Simulation summary

According to r2SCAN+rVV10, the band of the O-H stretch of hydrogen-bonded OH bonded to two Zr (3 modes per cell) at the reacting site before the step O-H* + MoO2Cl2 → O-MoO2Cl* + HCl on hydroxylated monoclinic ZrO2(001) slab carrying 7.5 bridging OH groups per square nanometer (1.1 nm² surface cell) (remark: not checked against measurements) has an absolute IR intensity A per cell (E-field perpendicular to the surface) of 14 km/mol.

According to DD-PBE0 on HSE06 geometries, C_{Si}-B_{Si} in 4H-SiC (4H polytype, charge 0, spin 1/2, on the quasi-cubic site of Si and the quasi-cubic site of Si, about C1 symmetry, nucleus: C with 4 C at 1.57 to 1.67 Å, part of the defect, 1.57 Å from the atom with the most spin) has an A_iso(¹³C) of -21.3 MHz, a b(¹³C) (where A∥ = a + 2b) of 0.71 MHz and a Voronoi spin population of the atom of -0.006 electrons.